DFT results

When a Zn atom (bonded to 4 O; 3.67 Å from the defect) at an O vacancy holding one H (charge +1; as H on metal; the missing O was bonded to 2 Ga and 1 Zn; nearest metals Ga at 1.7 Å, Zn at 1.8 Å, Ga at 3.0 Å, Zn at 3.5 Å and Zn at 3.5 Å) in amorphous gallium zinc oxide with an atomic Ga:Zn ratio of 1:5 is calculated with LAK on r²SCAN geometries (remark: such values missed their lab check; a learned potential made the glass; includes a lasting rearrangement of the glass), the QCC C_Q for Zn-67 is 33.3 MHz. We ran HSE06 on a vacancy on the Si sublattice in sinoite (Si2N2O) (spin state with total moment 1 μB for defect charge +1 and 0 μB for defect charge 0) (remark: such energies were too low in their lab check) and found that its vertical emission energy for radiative electron capture at charge state +1 is 4.18 eV, its E_abs for electron photoemission to the conduction band from q = 0 (vertical) is 6.34 eV, its vertical transition energy for radiative hole capture, initial charge state 0 is 0.26 eV and its Franck-Condon photoionization energy for hole release from charge +1 is 2.41 eV. When randomly placed Al vacancies in tetragonal Al3Ti in I4/mmm (DO22 structure, 3.1 defects/100 lattice sites = 4% of Al positions) is calculated with PBEsol, the typical nearest-neighbor distance d(Ti–Ti) is 3.79 angstrom, the typical interatomic distance from titanium to the closest aluminum atom is 2.69 angstrom and the typical nearest-neighbor distance d(Al–Al) is 2.69 angstrom. We ran rev-vdW-DF2 on the band of the O-H stretch of OH bonded to two Hf (one mode per cell) at the reacting site before the step O-H* + SiMe3(NMe2) → O-SiMe3* + HNMe2 on hydroxylated monoclinic HfO2(001) slab carrying 7.6 bridging OH groups per square nanometer (cell area 1.1 nm²) (remark: such values missed their lab check in r2SCAN+rVV10) and found that its harmonic vibrational frequency is 3699 cm⁻¹. We ran LAK on r²SCAN geometries on an O atom (bonded to 1 In, 1 Ga and 2 Zn; 3.44 Å from the defect) at an O vacancy holding two H (charge 0; as two H on metals; the missing O was bonded to 3 In and 1 Zn; nearest metals In at 2.1 Å, Zn at 2.3 Å, In at 2.5 Å, In at 2.6 Å and Zn at 3.4 Å) in amorphous indium gallium zinc oxide with an atomic ratio of In:Ga:Zn = 1:1:2 (remark: such values missed their lab check; a learned potential made the glass; includes a lasting rearrangement of the glass) and found that its oxygen-17 quadrupolar coupling C_Q is 1.83 MHz. We ran transition-state theory on r²SCAN+rVV10 on bis(ethylcyclopentadienyl)ruthenium adsorbed on a full inhibitor layer of butyltrihydroxysilane (bound by Si(nBu)(OH)3 + H* → SiC4H11O2* + H2O; 2.8 per nm²), less one molecule per cell, on amorphous SiO2 surface bearing 4.1 OH groups per nm² (1.45 nm² surface unit cell, gas-phase pressure of 10 Pa) (remark: not checked against measurements; one patch of a glass that a learned potential made; the slab has a lower form; with estimated vibrations) and found that its log10 of the equilibrium fractional coverage by the intact molecule at 250 °C, ignoring reactions is -5.2. We ran HSE06 on r²SCAN geometries on an O atom (bonded to 3 In; 3.22 Å from the defect) at interstitial H (charge +1; as a hydroxyl; nearest metals Zn at 2.3 Å, In at 2.6 Å, In at 2.7 Å, In at 2.8 Å and In at 2.8 Å) in amorphous In-Zn oxide (In:Zn = 2:1) (remark: such values missed their lab check; a learned potential made the glass) and found that its oxygen-17 quadrupolar coupling C_Q is -4.44 MHz. When an O vacancy in amorphous In-Ga-Zn oxide (In:Ga:Zn = 5:1:6) (162-atom sample no. 3) is calculated with HSE06 (relaxed in HSE06) (remark: a learned potential made the glass; not checked against measurements; the RPA puts such levels lower in energy), the Ec − E(+2/0), lowest-energy site for each charge state is -0.43 eV. We ran RPBE on r²SCAN geometries on an Si atom occupying an Cu site in amorphous Cu50Ta50 (mean across local environments, one per site) (remark: not checked against measurements; a learned potential made the glass; only 2 sites gave a value) and found that its substitutional formation energy referenced to bulk Si and bulk Cu is -1.06 eV. When the gas-phase dissociation CF2I2 → CF2I + I is calculated with r²SCAN-D4//ωB97X-D3(BJ) (remark: not checked against measurements), the dissociation energy at 0 K is 1.87 eV. We ran r²SCAN molecular dynamics on one impact of a neutral 5 eV Ar atom on graphite(0001) (incident at 60° from the normal, on a line that passes 1.74 Å from C at the top and 1.03 Å from C at the top, slab at 0 K, depths below the host's highest atom, negative above it) (remark: the total energy wasn't well conserved; one trajectory, not a mean) and found that its E_kin of the projectile at 1.3 fs is 5.03 eV, its E_kin of the projectile at 15.6 fs is 5.00 eV, its E_kin of the projectile at 28.6 fs is 4.89 eV, its E_kin of the projectile at 41.6 fs is 4.50 eV, its E_kin of the projectile at 57.2 fs is 3.79 eV and its E_kin of the projectile at 72.8 fs is 3.54 eV. When the reaction O-H* + Ru(tmm)(CO)3 → O-Ru(CO)3(tmm·H)* (Ru(tmm)(CO)3 = tricarbonyl(trimethylenemethane)ruthenium) at a full inhibitor layer of acetic acid (bound by AcOH + OH* → C2H3O2* + H2O; 3.9 per nm²), less one molecule per cell, on amorphous Ta2O5 surface bearing 4.7 OH groups per nm² (1.27 nm² surface unit cell, gas-phase pressure of 10 Pa) is calculated with transition-state theory on ωB97M-V//r²SCAN+rVV10 (remark: not checked against measurements; one patch of a glass that a learned potential made; the product can fall back, so it assumes a further step that takes 1 s; the slab has a lower form; with estimated vibrations), the log₁₀ of the net reaction rate per surface site (s⁻¹) at 150 °C, side reactions ignored is -4.7, the log₁₀ of the net reaction rate per surface site (s⁻¹) at 250 °C, side reactions ignored is -6.4 and the log₁₀ of the net reaction rate per surface site (s⁻¹) at 350 °C, side reactions ignored is -7.7. When an O atom (bonded to 1 In, 1 Ga and 1 Zn; 3.79 Å from the defect) at interstitial H (charge +1; as a hydroxyl; nearest metals Ga at 2.4 Å, Zn at 2.5 Å, Ga at 2.7 Å, Ga at 3.4 Å and Zn at 3.5 Å) in low-density non-crystalline InGaZnO4 (mass density 5.24 g/cm³) is calculated with r²SCAN (remark: not checked against measurements; a learned potential made the glass; without the cell's charged background, about 0.2 eV higher per unit of positive charge; with the core hole its sign may differ), the initial-state contribution to the O 1s binding energy shift from the average over O atoms in the defect-free film is 0.35 eV and the initial-state O 1s core-level binding energy shift relative to the same atom in the defect-free structure is -0.12 eV. We ran LAK on orthorhombic BaIn2 in Imma (r²SCAN geometry, a < b < c setting) and found that its Sharvin conductance per unit area through the (111) plane is 0.122 ×10¹⁵ S/m². We ran ωB97X-D3(BJ) on gaseous SO2I2⁻ (doublet, anion of: diiododioxosulfur) and found that its distance from central S to ligand O is 1.442 angstrom, its distance from central S to ligand I is 2.738 angstrom, its I–S–I angle is 115 °, its I–S–O angle is 106 ° and its O–S–O angle is 117 °. When initially bare TiN(100) after substitution of 2.8 N/nm² by O (0.71 nm² surface cell) is calculated with r²SCAN+rVV10, the initial mean Bader charge of surface Ti later bonded to 1 added O is 1.82 e, the mean net atomic charge (Bader) after modification, surface Ti with 1 added O neighbors is 1.79 e, the mean Ti–N back-bond length before modification, for back bonds that stay intact, surface Ti bonded to 1 of the added O is 2.095 angstrom and the avg. Ti-N back bond length, modified surface, intact bonds, surface Ti with 1 added O is 2.077 angstrom. When tetragonal (P42/nmc) HfO2 with N on 1.56% of the anion sites and F on 1.56% of the anion sites (fully relaxed Hf32O62NF supercell) is calculated with PBEsol (remark: the same calculation in r2SCAN+rVV10 missed its lab check; the tetragonal cell is distorted, and is tetragonal only on average; linear only in small fields; functionals disagree widely; the atoms moved further after the cell was relaxed, which leaves some stress), the average low-frequency dielectric constant at constant strain is 31.2, the smallest principal static relative permittivity, strain-clamped is 19.3, the intermediate principal clamped static permittivity ε^S is 35.2 and the maximum principal static dielectric constant, strain-clamped is 39.1. We ran r²SCAN+rVV10 on the reaction [C2H5O]* + Hf(NMe2)4 → NMe2* + [C2H5O]Hf(NMe2)3 (Hf(NMe2)4 = tetrakis(dimethylamido)hafnium) at a full inhibitor layer of ethanol (bound by EtOH → C2H5O* + ½ H2; 6.7 per nm²) on pristine W(110) (1.48 nm² supercell) (remark: not checked against measurements) and found that its ΔEr for forming the adsorbed products from the non-interacting reactants is 0.18 eV. When the gas-phase reaction AlH2(hfac) → AlH2 + hfac (hfac: hexafluoroacetylacetonate) is calculated with CCSD(T)//PBE0-D3(BJ) (remark: not checked against measurements), the molar enthalpy of reaction at 298 K is 572.9 kJ mol⁻¹. We ran rev-vdW-DF2 on the reaction Ru(MeCp)2(g) + 17 CH3CH2OH(g) → Ru(s) + 17 CH3CHO(g) + 12 CH4(g) (remark: this method missed its lab check, putting depositions too far uphill) and found that its reaction energy from total electronic energies is 2.11 eV, its ΔG_rxn (200 °C, each gas at 1 bar) is -8.08 eV, its ΔG_rxn (300 °C, each gas at 1 bar) is -9.79 eV and its ΔG_rxn (400 °C, each gas at 1 bar) is -11.49 eV. We ran LC-ωPBE-D3(BJ)/SMD//B3LYP-D4 on Si–Si bond scission by aqueous OH⁻ in Si(GeH3)2(OH)-SiH3 (SiGe cluster model) (3 additional explicit water molecules, 1 M etchant, associative mechanism) (remark: this method missed its lab check) and found that its ΔG(separated reactants → product complex) at 25 °C is -82.5 kJ mol⁻¹. When B on the C site next to the O interstitial in 4H-SiC (lowest formation energy configuration for each q) is calculated with HSE06 (remark: not checked against measurements), the variation in defect formation energy with Fermi level at the top of the valence band, charge state +2, isotropic volume change of -1.5% is 258 meV, the variation in defect formation energy with Fermi level at the top of the valence band, charge state +2, isotropic volume change of +1.5% is -250 meV and the formation energy at -2% (001) biaxial strain relative to the unstrained crystal, charge state +2, Fermi level at the valence band maximum is 837 meV. We ran optB88-vdW//rev-vdW-DF2 on the surface reaction Al(CH3)2BrCl* + ScBr2* ⟶ Al(CH3)BrCl* + Sc(CH3)Br2* on the Al/Sc-terminated Al3Sc(111) slab (remark: this method puts whole depositions too far uphill) and found that its reaction energy with each species adsorbed separately is -0.43 eV. We ran RPBE//rev-vdW-DF2 on the reaction TiI4* + SiCl3* → TiI3* + SiCl3I* on Si-terminated C54-TiSi2(111) (remark: close to its periodic image, so may depend on the cell's size; only an estimate, as no saddle converged; further bonds break past the saddle) and found that its activation barrier with respect to the separately adsorbed reactants is 1.09 eV. When the reaction Al(acac)(CH3)* → Al(acac)* + CH3* on Al-terminated θ-CuAl2(001) precovered with 10.9 O per nm² (1.46 nm² cell, acac: acetylacetonate) is calculated with r²SCAN+rVV10//rev-vdW-DF2 (remark: the same calculation in rev-vdW-DF2 missed its lab check on clean surfaces' barriers; the surface itself rearranges; the layer rearranges into a lower form than its reference; an adsorbed state may be short-lived; the layer has a lower arrangement that the search missed; the barrier may be too high, as the path starts above the reactants' lowest state; counts from the reactant's rearranged layer; the top may be too high, as its layer is in a higher form than the reactant's; may include a further rebuilding of the surface; the path may rise further; only an estimate, as no saddle converged), the reverse activation barrier from the separately adsorbed products is 1.93 eV. When the reaction N2H4* → NH2NH* + H* on Mo(110) precovered with 8.0 O per nm² (1.12 nm² cell) is calculated with rev-vdW-DF2 (remark: not checked against measurements), the reaction energy with each species adsorbed separately is -0.74 eV. We ran r²SCAN-D4//ωB97X-D3(BJ) on gaseous Ru(CO)2(NH3) (name: amminedicarbonylruthenium) (remark: not checked against measurements) and found that its IE_v is 6.78 eV, its adiabatic ionization energy (AIE) is 6.73 eV, its vertical electron affinity is 0.62 eV, its AEA is 0.79 eV and its vertical detachment energy (VDE) of the anion is 0.86 eV. We ran B3LYP-D4/C-PCM on the first intermediate in the aqueous cleavage of the Si-O bond of Si(OH)2-O in the ring Si(OH)2O(Si(OH)2O)2 (a cluster model of strained SiO2) by HF with H3O⁺ (3 further explicit waters, etchant at 1 mol/L, its parts already together, associative path; at this point: adduct) and found that its d(Si–O) for the bond to the leaving group is 1.677 angstrom, its silicon–fluorine distance in the new bond is 1.710 angstrom and its angle θ between the newly formed bond and the bond to the leaving group (LG) is 91 °. We ran r²SCAN+rVV10 on monoclinic (P21/c) Hf0.5Zr0.5O2 with Gd on 3.12% of the cation sites and Ta on 3.12% of the cation sites (stress-free, one quasi-random Hf15Zr15GdTaO64 cell) and found that its calculated density is 8.081 g/cm3 and its effective polar vibrational mode frequency is 344 cm⁻¹. We ran PBEsol on P42/nmc tetragonal ZrO2 containing 18.8% cerium on the metal sites (no applied stress, one SQS realization with cell contents Zr26Ce6O64) (remark: not checked against measurements) and found that its average ion-clamped dielectric constant ε∞ is 6.06. When randomly placed interstitial O atoms in cubic RhAl in Pm-3m (6.1 defects per 100 lattice sites) is calculated with r²SCAN on PBEsol geometries, the Fermi-level DOS per atom is 0.23 states/(eV atom). We ran scalar-relativistic r²SCAN on an isolated pair of neutral Al and Bi atoms (lowest electronic state found, spin-unrestricted) and found that its net number of unpaired electrons at 1.2 Å is 0.00, its net number of unpaired electrons at 1.3 Å is 0.00, its net number of unpaired electrons at 1.4 Å is 0.00, its net number of unpaired electrons at 1.5 Å is 0.00, its net number of unpaired electrons at 1.6 Å is 0.00 and its net number of unpaired electrons at 1.8 Å is 0.00.